Calculated properties

| Formula | Symmetry | Case | Functional | Remark | Result |
|---|---|---|---|---|---|
| trigonal Ta₂TiCo₉ | P-3m1, no. 164 | - | DFT (PBEsol) | - | wavenumber of the lowest-lying optical phonon at the Brillouin zone centre (negative if imaginary) 104.5 cm-1 |
| tetragonal CoNi₃ | I4/mmm, no. 139 | - | HSE06 hybrid DFT | doubtful: the cell isn't fully relaxed | wavenumber of the lowest-lying optical phonon at the Brillouin zone centre (negative if imaginary) -121.9 cm-1 |
| tetragonal CuHg₂GaSe₄ | I-42m, no. 121 | - | r2SCAN meta-GGA | - | wavenumber of the lowest-lying optical phonon at the Brillouin zone centre (negative if imaginary) 32.02 cm-1; directionally averaged lattice thermal conductivity κL at 300 K 1.161 W m-1 K-1; κL perpendicular to c at 300 K 1.357 W m-1 K-1; average κL at 300 K (isotopically pure) 1.168 W m-1 K-1 |
| monoclinic MgY₂F₈ | C2/m, no. 12 | - | DFT (PBEsol) | - | wavenumber of the lowest-lying optical phonon at the Brillouin zone centre (negative if imaginary) 107.8 cm-1; average high-frequency dielectric constant 2.385; static refractive index n(0) averaged over directions 1.544 |
| Ir2Al3 | I4/mmm | - | HSEsol | - | wavenumber of the lowest-lying optical phonon at the Brillouin zone centre (negative if imaginary) 116.5 cm-1 |
| hexagonal BaPdO₃ | P6₃mc, no. 186 | ε_[11-20] = +2.4%, uniaxial | DFT (PBEsol) | - | wavenumber of the lowest-lying optical phonon at the Brillouin zone centre (negative if imaginary) 67.36 cm-1; average high-frequency dielectric constant 5.639; static refractive index n(0) averaged over directions 2.375 |
| orthorhombic Ga₃AlSbAs₃ | Amm2, no. 38 | - | GFN1-xTB (tight binding) | - | wavenumber of the lowest-lying optical phonon at the Brillouin zone centre (negative if imaginary) 23.48 cm-1 |
| trigonal W₃MoS₄Te₄ | P3m1, no. 156 | -3% biaxial strain parallel to (0001) | rVV10 | - | wavenumber of the lowest-lying optical phonon at the Brillouin zone centre (negative if imaginary) 14.88 cm-1 |
| monoclinic CdZn₂SeTe₂ | P2, no. 3 | - | DFT (PBEsol) | - | wavenumber of the lowest-lying optical phonon at the Brillouin zone centre (negative if imaginary) 23.19 cm-1 |
| Ni8B3C | P422 | - | r2SCAN meta-GGA | - | wavenumber of the lowest-lying optical phonon at the Brillouin zone centre (negative if imaginary) -83.60 cm-1 |
| β-MoSi₂ | - | +1.2% biaxial strain parallel to (10-10) | r2SCAN meta-GGA | - | wavenumber of the lowest-lying optical phonon at the Brillouin zone centre (negative if imaginary) 197.5 cm-1 |
| tetragonal Ag₂CdZrO₄ | I-4, no. 82 | - | r2SCAN meta-GGA | - | wavenumber of the lowest-lying optical phonon at the Brillouin zone centre (negative if imaginary) 18.02 cm-1 |